Calculations on VGa$_2$ (space group P6$_2$22, no. 180) with MACE-MPA-0 (machine-learned potential) (remark: doubtful: the cell is unstable against strain in DFT) yield a VRH shear modulus G of 43.32 GPa, a Young's modulus E in the Hill approximation of 116.3 GPa, an elastic stiffness constant C$_{11}$ of 199.8 GPa, an elastic stiffness constant C$_{12}$ of 91.10 GPa, an elastic stiffness constant C$_{13}$ of 69.18 GPa and an elastic stiffness constant C$_{33}$ of 252.7 GPa.
With PET-OMat-S (machine-learned potential), we obtain for Ti$_3$CoBi (space group P2$_1$/m, no. 11) a VRH shear modulus G of 36.01 GPa, a Young's modulus E in the Hill approximation of 95.23 GPa, a VRH Poisson's ratio of 0.322, a longitudinal acoustic velocity (polycrystalline average) of 4.287 km s⁻¹, a speed of sound (shear waves, polycrystal) of 2.196 km s⁻¹ and a Debye temperature from elastic wave velocities of 277.9 K.
With r²SCAN, we obtain for rock salt ZnS (space group Fm-3m, no. 225) a VRH shear modulus G of 54.23 GPa, a Young's modulus E in the Hill approximation of 137.4 GPa, an elastic stiffness constant C$_{11}$ of 155.5 GPa, an elastic stiffness constant C$_{12}$ of 69.91 GPa, an elastic stiffness constant C$_{44}$ of 63.53 GPa and a VRH Poisson's ratio of 0.267. As measured, ZnS (F-43m) has a Young's modulus of 74.5 GPa (Cleartran grade). As measured, ZnS (phase not stated) has a Poisson's ratio of 0.29 (CVD). As measured, ZnS (β, F-43m) has a shear modulus of 31.2 GPa.
With PET-OMAD-S (machine-learned potential), we obtain for ordered MgS$_{0.5}$Se$_{0.25}$Te$_{0.25}$ (space group P-4m2, no. 115) a VRH shear modulus G of 14.06 GPa, a Young's modulus E in the Hill approximation of 38.37 GPa, an elastic stiffness constant C$_{11}$ of 72.70 GPa, an elastic stiffness constant C$_{12}$ of 30.16 GPa, an elastic stiffness constant C$_{13}$ of 41.78 GPa and an elastic stiffness constant C$_{33}$ of 54.11 GPa.
With MACE-MPA-0 (machine-learned potential), we obtain for Sc$_5$AsS$_4$ (space group Immm, no. 71) a VRH shear modulus G of 62.64 GPa, a Young's modulus E in the Hill approximation of 155.2 GPa, a VRH Poisson's ratio of 0.238, a longitudinal acoustic velocity (polycrystalline average) of 6.841 km s⁻¹, a speed of sound (shear waves, polycrystal) of 4.009 km s⁻¹ and a Debye temperature from elastic wave velocities of 502.8 K.
Calculations on CoInGe (space group P4/nmm, no. 129) with MACE-MPA-0 (machine-learned potential) yield a VRH shear modulus G of 26.12 GPa, a Young's modulus E in the Hill approximation of 69.92 GPa, an elastic stiffness constant C$_{11}$ of 122.2 GPa, an elastic stiffness constant C$_{12}$ of 54.36 GPa, an elastic stiffness constant C$_{13}$ of 44.21 GPa and an elastic stiffness constant C$_{33}$ of 120.3 GPa.
With PET-OMat-S (machine-learned potential), we obtain for AlAg$_3$ (space group Pm-3m, no. 221) a VRH shear modulus G of 19.83 GPa, a Young's modulus E in the Hill approximation of 55.60 GPa, an elastic stiffness constant C$_{11}$ of 101.7 GPa, an elastic stiffness constant C$_{12}$ of 90.50 GPa, an elastic stiffness constant C$_{44}$ of 42.92 GPa and a VRH Poisson's ratio of 0.402.
Calculations on ordered CdS$_{0.2}$Se$_{0.2}$Te$_{0.6}$ (space group Cm, no. 8) with Stillinger-Weber (force field) yield a VRH shear modulus G of 24.59 GPa, a Young's modulus E in the Hill approximation of 62.96 GPa, a VRH Poisson's ratio of 0.280, a longitudinal acoustic velocity (polycrystalline average) of 3.754 km s⁻¹, a speed of sound (shear waves, polycrystal) of 2.075 km s⁻¹ and a Debye temperature from elastic wave velocities of 219.8 K.
With MACE-MPA-0 (machine-learned potential), we obtain for Sr$_2$RhCdN (space group P4/mmm, no. 123) a VRH shear modulus G of 24.78 GPa, a Young's modulus E in the Hill approximation of 63.73 GPa, an elastic stiffness constant C$_{11}$ of 80.77 GPa, an elastic stiffness constant C$_{12}$ of 8.70 GPa, an elastic stiffness constant C$_{13}$ of 36.96 GPa and an elastic stiffness constant C$_{33}$ of 168.9 GPa.
Calculations on VIrCoNi (space group Pmmm, no. 47) with MACE-MPA-0 (machine-learned potential) yield a VRH shear modulus G of 153.8 GPa, a Young's modulus E in the Hill approximation of 386.3 GPa, a VRH Poisson's ratio of 0.256, a longitudinal acoustic velocity (polycrystalline average) of 6.198 km s⁻¹, a speed of sound (shear waves, polycrystal) of 3.551 km s⁻¹ and a Debye temperature from elastic wave velocities of 509.1 K.
With GGA-PBEsol, we obtain for Ca$_2$OF$_2$ (space group P-3m1, no. 164) a VRH shear modulus G of 42.50 GPa, a Young's modulus E in the Hill approximation of 110.4 GPa, an elastic stiffness constant C$_{11}$ of 156.6 GPa, an elastic stiffness constant C$_{12}$ of 80.11 GPa and an elastic stiffness constant C$_{13}$ of 64.73 GPa.
Calculations on Li$_3$NpO$_4$ (space group Fmmm, no. 69) with GGA-PBEsol yield a VRH shear modulus G of 55.62 GPa, a Young's modulus E in the Hill approximation of 139.7 GPa, a largest local spin magnetic moment μ$_{spin}$ of 1.650 μB, a VRH Poisson's ratio of 0.256, a longitudinal acoustic velocity (polycrystalline average) of 5.115 km s⁻¹ and a speed of sound (shear waves, polycrystal) of 2.930 km s⁻¹.